Calculations on the reaction Si-C + HCl → Si-Cl + H-C of one molecule with one Si-C bond in non-crystalline silicon oxycarbide containing 9 atom % C but no H (simulation cell Si₄₂C₁₀O₆₄) (for a representative 1.89 Å bond between the Si under attack (bound to 2 O, 2 C) and the leaving-group C (bound to 4 Si, at 82°, 112° and 120° to the bond)) with rev-vdW-DF2 on r2SCAN+rVV10 geometries (remark: the same calculation in r2SCAN+rVV10 missed its lab check on reaction energies; the glass is a bond-switching model) yield a net reaction energy E_rxn (reference: molecule in vacuum and empty glass matrix, negative values favorable) of 1.10 eV.
Calculations on a pair made of an O vacancy defect and a Ti-on-Hf substitution (Vac(O)–Ti(Hf)) in o-hafnium oxide [Pca2₁] (charge +1, spin 1/2, on the O site with 4 Hf at a mean 2.18 Å, about C1 symmetry, nucleus: O with 1 Ti at 1.91 Å and 2 Hf at 2.12 to 2.13 Å, 1.91 Å from the atom with the most spin) with HSE06 (remark: the electron may be partly the host's own) yield an atomic p spin population ρp (PAW sphere) of -0.009 electrons.
With rev-vdW-DF2, we obtain for MoCl₅(a) → MoCl₄(a) + Cl(a) on Si-terminated t-MoSi₂(112) predosed to a coverage of 5.6 I atoms/nm² (in-plane cell area 1.24 nm²) (remark: this method puts whole depositions too far uphill; the surface itself rearranges; the layer rearranges into a higher form than its reference, and a lower one may exist; the search may have missed a lower arrangement of the layer) a ΔE_rxn (species adsorbed separately) of -0.11 eV.
Calculations on AlHMe2 adsorbed on bare monoclinic ZrO2(-111) (intact molecule, surface coverage 0.75 nm^-2) with r2SCAN+rVV10 yield an adsorbate net charge from Bader analysis of 0.13 e and an adsorbate-induced shift of the vacuum level of 0.21 eV.
Calculations on an excess oxygen atom in a-Ru₅₀Ti₅₀ (mean across supercells, quantum tunneling not included) with RPBE + harmonic transition-state theory on rescaled r2SCAN geometries and vibrations (remark: not checked against measurements; for H in metallic glasses such barriers are mostly above the measured ones; a learned potential made the glass; may be off by several orders of magnitude) yield a log₁₀(D/m² s⁻¹) at 25 °C of -35.4, a log₁₀(D/m² s⁻¹) at 100 °C of -29.6 and a log₁₀(D/m² s⁻¹) at 400 °C of -19.4.
With harmonic transition-state theory on RPBE//rev-vdW-DF2, we obtain for loss of H from the side group of cyclo[C(C(CH₂)(CH₃))CHCHC(CH₃)(O)CHCH]* to the surface, giving cyclo[C(C(CH)(CH₃))CHCHC(CH₃)(O)CHCH]* + H*, on Ru(101̄1) a log₁₀(k_−1/s⁻¹), reverse step, per site with θ = 1 for each reacting adsorbate, T = 300 °C of 4.9.
With RPBE//rev-vdW-DF2, we obtain for the reaction Hf(CH3)2Cp2* → Hf(cyclo[CCHCHCHCH])(CH3)2(Cp)* + H* on Si-terminated HfSi(210) (axes b < c < a) (remark: this method puts whole depositions too far uphill; an adsorbate's ring lies on the surface, and has nearly left its metal) a ΔE_rxn (species adsorbed separately) of 0.71 eV.
Calculations on the reaction Ti(NMe2)4 → Ti(NMe2)3* + NMe2* (dissociative adsorption) on clean (110) surface of InAs (A = 1.57 nm² per surface cell) with ωB97M-V//r2SCAN+rVV10 (remark: not checked against measurements) yield an adsorption energy of the reactant before it reacts (negative values mean binding) of -1.47 eV and an energy of the product relative to the separated reactants of -1.03 eV.
Calculations on NO adsorbed on H-terminated Si(110), with one H on each top Si atom (intact molecule, surface coverage 0.80 nm^-2) with r2SCAN+rVV10 (remark: not checked against measurements; at best metastable, as a reacted form is lower in r2SCAN+rVV10) yield an electronic adsorption energy ΔE_ads, exothermic negative of -0.12 eV.
Calculations on Al(CH₃)₃* dissociation to Al(CH₃)₂* + CH₃* on Rh-precovered RhAl(110) (Al/Rh termination, 15.8 Rh adatoms nm⁻²) (in-plane cell area 1.01 nm²) with optB88-vdW//rev-vdW-DF2 (remark: the same calculation in rev-vdW-DF2 missed its lab check on clean surfaces' barriers; only an estimate, as no saddle converged; the clean surface's value is doubtful; further bonds break past the saddle) yield a difference in gas-referenced transition-state energy between the covered and clean surfaces (covered − clean) of -1.02 eV.
Calculations on the V_Al–Br complex in scandium trialuminide (Al₃Sc) [Pm3̄m] (Br neighbouring 4 Sc and 8 Al, vacancy creation included, Br from HBr precursor giving off H₂, Al removed to its elemental phase) with RPBE on rescaled r2SCAN geometries (remark: not checked against measurements) yield a solution energy E_sol excluding zero-point energy of 2.61 eV and a solution energy E_sol with r²SCAN ZPE of 2.60 eV.
Calculations on Al substituting for Ru at the Σ3 (112)[11̄0] symmetric tilt grain boundary in RuAl with the CsCl structure (areal concentration: one antisite defect in every 0.87 nm²) with RPBE (remark: not checked against measurements) yield an impurity segregation energy at the most favourable site with respect to a substitutional lattice site in bulk RuAl (negative = exothermic) of -0.51 eV.
Calculations on polar Pca2₁ Hf₀.₇₅Zr₀.₂₅O₂ containing Ga on 12.5% of cation sites together with compensating O-site vacancies on 3.12% of O sites (zero external stress, single Hf₂₁Zr₇Ga₄O₆₂ SQS cell, concerted ferroelectric switching by O migration across the cation layers via Pbcm) with r2SCAN (remark: not checked against measurements; includes an atom's hop to another site) yield a transition-state energy for polarization switching, relative to the initial polar state of 164.9 meV per formula unit, an energy of the switched state referenced to the as-built state, dopants staying on the same sites of 18.5 meV per formula unit and a ½ΔP on switching, c-axis component of 77.6 μC cm⁻².
Calculations on the etch step F2(g) → F (on a further Si) + F (on the site's own Si), with the surface's Ge-Si (the named bond) parted, and Ge-H formed (the first reaction of F2 near the Si-Ge back bond of (*Ge)2(*GeH)SiH) on hydrogen-passivated Si₀.₅Ge₀.₅(100)-2×1 surface with a single H bonded to every dimer atom (near the site: one Ge that starts bonded to Si at 2.39, Si at 2.40, Si at 2.44 and Ge at 2.45 Å, 1.22 nm² cell) with HSE06-D3(BJ)//r2SCAN+rVV10 (remark: its k-points omit Γ, so the gap may be too wide; one random arrangement of the alloy) yield a computed Eg of the thin slab before reaction, surface states included of 2.07 eV, a HOMO level of the slab before the etch step (E_vac = 0) of -5.27 eV, an energy of the lowest unoccupied state of the initial slab, referenced to vacuum of -3.20 eV and a computed thin-slab band gap including surface states with the products adsorbed of 1.71 eV.
Calculations on the reaction Rh(C2H4)2Cp(g) + 5 NH3(g) → Rh(s) + 2 C2H4(g) + 5 HCN(g) + 15/2 H2(g) with rev-vdW-DF2 (remark: this method missed its lab check, putting depositions too far uphill) yield a ΔE_elec of reaction of 10.37 eV, a free energy of reaction, ΔGr, at 200 °C and a partial pressure of 1 bar for each gas of 2.93 eV, a free energy of reaction, ΔGr, at 300 °C and a partial pressure of 1 bar for each gas of 1.76 eV and a free energy of reaction, ΔGr, at 400 °C and a partial pressure of 1 bar for each gas of 0.58 eV.
With dielectric-dependent r2SCAN hybrid on r2SCAN geometries, we obtain for Ge on Si's site at the Si core of the Frank partial of vacancy type in SiC [P63mc] (4H polytype, Burgers vector 1/4[0001], line along ⟨11-20⟩, fault plane (0001), lowest core structure found, one defect per 12.3 Å of line) (remark: the same calculation in r2SCAN missed its lab check in Si) a defect–dislocation binding energy for q = 0, positive for attraction of 0.41 eV.
Calculations on a Mo-on-Ga substitution (Mo(Ga)) in zinc-blende gallium phosphide (lowest-energy configuration for each charge state) with HSE06 (remark: not checked against measurements) yield a CTL (0/-1) referenced to the valence band edge, cell volume changed hydrostatically by -1.5% of 1.446 eV, a CTL (0/-1) referenced to the valence band edge, cell volume changed hydrostatically by +1.5% of 1.464 eV, a charge transition level ε(0/-1) relative to the VBM at -2% biaxial strain in the (001) plane, most favorable defect orientation of 1.398 eV, a charge transition level ε(0/-1) relative to the VBM at +2% biaxial strain in the (001) plane, most favorable defect orientation of 1.357 eV, a defect level E(0/-1) − Ev in the most stable orientation, uniaxially stressed along [110] to -1% strain of 1.401 eV and a defect level E(0/-1) − Ev in the most stable orientation, uniaxially stressed along [110] to +1% strain of 1.430 eV.
Calculations on Re on Al's site in rhombohedral LaAlO3 [R-3c] with r2SCAN yield a Bader charge of the Re atom in charge state -2 of 1.12 e.
With HSE06 on r2SCAN geometries, we obtain for an O atom (bonded to 2 In and 1 Zn; 1.93 Å from the defect) at interstitial H (charge +1; as a hydroxyl; nearest metals Ga at 2.4 Å, Zn at 2.4 Å, Zn at 2.7 Å, In at 3.0 Å and In at 3.2 Å) in amorphous InGaZnO_x (In/Ga/Zn molar ratio 3/1/1) (remark: such values missed their lab check; a learned potential made the glass) a ¹⁷O quadrupolar coupling constant C_Q of 4.55 MHz.
With HSE06, we obtain for an O vacancy defect (Vac(O)) in wurtzite beryllium oxide [P6₃mc] (M_tot = 0 μ_B at q = 0, M_tot = 1 μ_B at q = -1) (remark: one charge is never the lowest (negative U); such values missed their lab check) an emission linewidth at 0 K for hole capture by the -1 charge state of 0.90 eV.
Calculations on the reaction Ga(C2H5)3(g) + NH2* → NH(Ga(C2H5)2)* + C2H6(g) (exchange with a surface group; the two bonds swap partners) at a surface Al atom on (0001) surface of AlN, hydrogen-terminated away from the reaction site (0.75 ML H coverage, H on an adjacent Al, 1.00 nm² surface cell) with ωB97M-V//r2SCAN+rVV10 (remark: not checked against measurements; the surface rearranged as it relaxed) yield an E_rxn (separated products vs. separated reactants) of -1.29 eV, a reaction energy to the adsorbed product state, referenced to the separated reactants, before desorption of -2.03 eV and a desorption energy of the volatile product of 0.74 eV.
With rev-vdW-DF2, we obtain for an ordered monolayer of the carboxylic acid C12H22O2 (R-COOH → RCOO* + ½ H2, R = undec-10-enyl) on pristine Mo(110) (surface density 4.77 molecules per nm², 1 in each cell) (remark: a carboxylate has bent over, and binds through its carbon too) a count of tail torsion angles in the gauche state of 0 per cell, a ⟨N_bonds⟩ (molecule–surface) of 6 per molecule, a mean O_ads–Mo_surf bond length of 2.17 Å and a mean C_ads–Mo_surf bond length of 2.45 Å.
With LDA, we obtain for polar orthorhombic (Pca21) HfO2 with Al on 3.12% of the cation sites and V on 3.12% of the cation sites (stress-free, one quasi-random Hf30AlVO64 cell, uniform polarization reversal with oxygen crossing the cation planes, through Pbcm) (remark: the same calculation in r2SCAN+rVV10 missed its lab check; real films switch at far lower fields) an ideal coercive field from the steepest point of the switching energy profile, forward of 16.0 MV/cm and a backward-switching intrinsic Ec, from the steepest gradient of the energy–polarization path of 15.8 MV/cm.
Calculations on atomic boron incorporated interstitially just below the Sc-terminated (010) facet of ScSi (axis convention c < a < b, Γ_B = 1.7 nm⁻², preferred site 0–2.15 Å deep) with r2SCAN+rVV10 on rescaled rev-vdW-DF2 geometries (remark: the same calculation in rev-vdW-DF2 missed its lab check on pure metals; run without spin, though it may be magnetic; metastable, as a structure with a displaced host atom lies over 1 eV lower) yield an energy of absorption per B atom from BH₃ gas with release of 3/2 H₂ gas (negative if exothermic) of 0.78 eV and an energy difference ΔE with respect to B at the surface adsorption site of 0.17 eV.
With rev-vdW-DF2//r2SCAN+rVV10, we obtain for the reaction O-H* + O-WF5* → (O)2WF4* + HF (later ligand exchange; following O-H* + WF6 → O-WF5* + HF; the grafted W is bonded to one O of the surface) on α-cristobalite SiO₂(101) with single silanols (one OH per surface Si) at 4.9 per nm² (A = 1.63 nm² per surface cell) (remark: not checked against measurements) a reaction energy ΔEr to the isolated products of 0.71 eV, a ΔEr at the best site identified, products at infinite separation of 0.53 eV, an energy of reaction to the adsorbed products (desorption not included) of 0.93 eV and a desorption energy of the volatile product of -0.23 eV.
With r2SCAN+rVV10, we obtain for one HCl molecule in GeS₂ with an amorphous structure (at rest in the deepest energy well of a single cell, centered 3.18 Å from the closest atom of the undisturbed matrix, with a closest contact of 2.30 Å between H and S) (remark: a learned potential made the glass; for the intact gas, which may also react with the glass) a net charge of the molecule from Bader analysis of -0.03 e, a molecular bond distance d_mol of 1.305 Å, a largest single-atom displacement of the glass network of 0.20 Å and a glass deformation energy E_def of 0.04 eV.
With PBEsol + Kubo-Greenwood, we obtain for Ru₆₀Ta₁₅N₂₅ as a non-crystalline solid (melt-quench model, fixed atomic positions) (remark: the same calculation in r2SCAN missed its lab check on glasses; its elements have begun to separate, so it may depend on the cell's size; a learned potential made the glass) a ρ(T → 0) of 148 uOhm cm.
Calculations on cleavage on the (100) plane of BaZrO3 [Pm-3m] (cubic perovskite structure, cut between atomic planes 2.10 Å apart, with Zr and O outermost on one side and Ba and O on the other) with r2SCAN yield a decohesion stress at 1.4 Å opening without atomic relaxation of 8.36 GPa, a decohesion stress at 1.9 Å opening without atomic relaxation of 4.42 GPa, a decohesion stress at 2.6 Å opening without atomic relaxation of 1.69 GPa and a decohesion stress at 3.6 Å opening without atomic relaxation of 0.40 GPa.
With r2SCAN+rVV10, we obtain for sphalerite-structure GaN:(Mg,Sn) with 16.7 at.% Mg and 16.7 at.% Sn relative to all cations (zero stress, one Ga₃₂Mg₈Sn₈N₄₈ special quasirandom structure (SQS)) an effective coordination number (ECN) of Ga of 4.0, a d_mean(Ga), bond length of 1.954 Å, an effective coordination number (ECN) of Sn of 4.0, a d_mean(Sn), bond length of 2.058 Å, an effective coordination number (ECN) of Mg of 4.0 and a d_mean(Mg), bond length of 2.053 Å.
With RPBE//r2SCAN+rVV10, we obtain for the removal of one surface atom as H2O(g) on HCl-treated TiO₂ anatase (001) (bare before treatment, 7.0 HCl/nm² adsorbed) (surface area of 1.28 nm² per cell) (remark: not checked against measurements; a rebuilt layer, which a real surface needn't reach; an upper bound; the starting surface has a lower form) a removal energy of the most easily removed site found, with surface species providing any ligands of 0.69 eV.
Calculations on the band of the wag of CH2 bonded to C and Zn (mixed with the rock of CH3 bonded to C; one mode per cell) at the reacting site before the step O-H* + O-ZnEt* → (O)2Zn* + C2H6 (earlier: ZnEt2 binds at O-H and loses Et as C2H6) on a-InGaZnO₄ (6.9 OH/nm²) (in-plane cell area of 1.2 nm²) with rev-vdW-DF2 (remark: such values missed their lab check in r2SCAN+rVV10; one small patch, and a learned potential made the glass) yield a harmonic vibrational frequency of 1156 cm-1.
With r2SCAN+rVV10, we obtain for the reaction NH3(g) + Cl* → NH2* + HCl(g) (exchange with a surface group; the molecule's H atom bonds to the surface group's Cl atom, and the rest of the molecule stays on the surface) at a surface Ga atom on otherwise clean GaN(11-20) (a neighbouring N bears H, 1.14 nm² cell) (remark: not checked against measurements) a ΔE_ads of the pre-reaction complex (negative when bound) of -2.00 eV and an energy of reaction ΔEr (reactants and products both separated) of 0.94 eV.